* monoclinic PbGe$_4$SiN$_8$ [C2/m, no. 12]: PET-OMat-S (machine-learned potential) lowest optical phonon at the zone centre (negative if imaginary) 91.35 cm⁻¹
* Ba2ZnTeO6 [Fm-3m], -2% biaxial strain in the (001) plane: PET-OMAD-S (machine-learned potential) lowest optical phonon at the zone centre (negative if imaginary) -32.10 cm⁻¹
* 1T-titanium(IV) telluride: PBE+D3(BJ) lowest optical phonon at the zone centre (negative if imaginary) 102.0 cm⁻¹
* BeZnS2 [R3m], +3% biaxial strain in the (0001) plane: r2SCAN lowest optical phonon at the zone centre (negative if imaginary) 116.1 cm⁻¹, mean electronic relative permittivity 5.145, long-wavelength refractive index (mean over directions) 2.268, birefringence (extraordinary less ordinary index) -0.015
* MoS$_2$ (molybdenum(IV) sulfide), free-standing 2D crystal, uniaxial ε = +1.5% along the shortest lattice translation: PW91 lowest optical phonon at the zone centre (negative if imaginary) 271.7 cm⁻¹
* L10 AuAg, (100) biaxial strain, ε = -0.5%: EAM (force field) lowest optical phonon at the zone centre (negative if imaginary) 100.1 cm⁻¹
* monoclinic ordered Ba$_{1.5}$Sr$_{0.5}$OCl$_2$ [Cm, no. 8]: MACE-MPA-0 (machine-learned potential) lowest optical phonon at the zone centre (negative if imaginary) -51.32 cm⁻¹
* tetragonal ZrNbN$_2$ [P4/mmm, no. 123], under biaxial strain of +3.6% in the (001) plane, other dimensions fixed: r2SCAN lowest optical phonon at the zone centre (negative if imaginary) 123.1 cm⁻¹
* orthorhombic Ca$_2$TiSnO$_6$ [Pmm2, no. 25]: rigid-ion Morse (force field) (remark: doubtful) lowest optical phonon at the zone centre (negative if imaginary) 72.49 cm⁻¹
* hexagonal MoRu [P$\bar{6}$m2, no. 187], (0001) biaxial strain, ε = +0.8%: PBEsol lowest optical phonon at the zone centre (negative if imaginary) 137.2 cm⁻¹
* trigonal Ga$_3$Al$_3$P$_5$Sb [P3m1, no. 156]: PET-OMat-S (machine-learned potential) lowest optical phonon at the zone centre (negative if imaginary) 41.60 cm⁻¹
* cubic MgZrRuAl [F$\bar{4}$3m, no. 216]: SevenNet-l3i5 (machine-learned potential) lowest optical phonon at the zone centre (negative if imaginary) 80.16 cm⁻¹
* monoclinic In$_3$PAsSb [Cm, no. 8]: PBE lowest optical phonon at the zone centre (negative if imaginary) 45.11 cm⁻¹
* rhombohedral ordered CdS$_{0.25}$Se$_{0.25}$Te$_{0.5}$ [R3m, no. 160]: PET-OMAD-S (machine-learned potential) lowest optical phonon at the zone centre (negative if imaginary) 24.96 cm⁻¹
* tetragonal PbHfO$_3$ (lead hafnium oxide) [P4mm, no. 99]: optB88-vdW lowest optical phonon at the zone centre (negative if imaginary) -48.16 cm⁻¹
* δ-TiCu [P4/mmm, no. 123]: PBEsol lowest optical phonon at the zone centre (negative if imaginary) 202.1 cm⁻¹
* tetragonal GdScSi$_4$ [I$\bar{4}$m2, no. 119]: MACE-MPA-0 (machine-learned potential) lowest optical phonon at the zone centre (negative if imaginary) 30.49 cm⁻¹
* orthorhombic FeCoF$_4$ [Cmmm, no. 65], -2.4% [010] uniaxial strain: SevenNet-0 (machine-learned potential) lowest optical phonon at the zone centre (negative if imaginary) 52.10 cm⁻¹
* PtTe$_2$ (platinum ditelluride), free-standing 2D crystal: MS2 lowest optical phonon at the zone centre (negative if imaginary) 134.6 cm⁻¹
* rhombohedral SrFe$_2$ZrO$_6$ [R32, no. 155]: CHGNet 0.3.0 (machine-learned potential) lowest optical phonon at the zone centre (negative if imaginary) -265.6 cm⁻¹
* orthorhombic ordered Sc$_{0.25}$In$_{0.5}$Al$_{0.25}$N [Cmmm, no. 65]: PET-OMAD-S (machine-learned potential) lowest optical phonon at the zone centre (negative if imaginary) 90.17 cm⁻¹
* α-LiFeO2-type lithium indate, under biaxial strain of +2.4% in the (001) plane, other dimensions fixed: PBE lowest optical phonon at the zone centre (negative if imaginary) 115.8 cm⁻¹, mean electronic relative permittivity 4.567, long-wavelength refractive index (mean over directions) 2.137, birefringence (extraordinary less ordinary index) -0.010
* cubic KMgH$_3$ (potassium magnesium hydride) [Pm$\bar{3}$m, no. 221], (001) biaxial strain, ε = +1.5%: PBE+D3 lowest optical phonon at the zone centre (negative if imaginary) 178.1 cm⁻¹
* hexagonal Sr$_3$ReH$_7$ [P6$_3$/mmc, no. 194]: PET-OMat-S (machine-learned potential) lowest optical phonon at the zone centre (negative if imaginary) -143.8 cm⁻¹